First-principles data

Si-O bond cleavage in SiF3-OPO(OH)2 (a PSG cluster model) by HF/H3O⁺ in aqueous solution, explicit solvation by 3 extra waters, 1 molar etchant in preassociated form, associative channel | PBE0-D3(BJ)/SMD//B3LYP-D4 (remark: this method missed its lab check) | relative free energy ΔG of the adduct IM1 at 25 °C (separated reactants taken as zero) -29.9 kJ/mol
aqueous reaction SiF3-N(SiH3)2 + OH⁻ (Si–N scission, SiN_x cluster model), associative attack at 1 molar etchant, with 4 more water molecules included explicitly | PBE0-D3(BJ)/SMD//B3LYP-D4 (remark: this method missed its lab check; a structure keeps a stray imaginary mode) | relative free energy ΔG of the adduct IM1 at 25 °C (separated reactants taken as zero) -2.5 kJ/mol
the aqueous cleavage of the Si-H bond of SiH(CH3)2-H (a cluster model of hydrogen-rich SiC or SiCO) by F⁻, 3 further explicit waters, etchant at 1 mol/L, associative path | LC-ωPBE-D3(BJ)/SMD//B3LYP-D4 (remark: this method missed its lab check; a structure keeps a stray imaginary mode) | relative free energy ΔG of the adduct IM1 at 25 °C (separated reactants taken as zero) 92.3 kJ/mol
the aqueous cleavage of the Si-O bond of Si(OSiH3)(OH)F-OSiH3 (a cluster model of SiO2) by HF with H3PO4, 3 further explicit waters, etchant at 1 mol/L, its parts already together, associative path | ωB97M-V/SMD//B3LYP-D4 (remark: this method missed its lab check; a structure keeps a stray imaginary mode) | relative free energy ΔG of the adduct IM1 at 25 °C (separated reactants taken as zero) 25.5 kJ/mol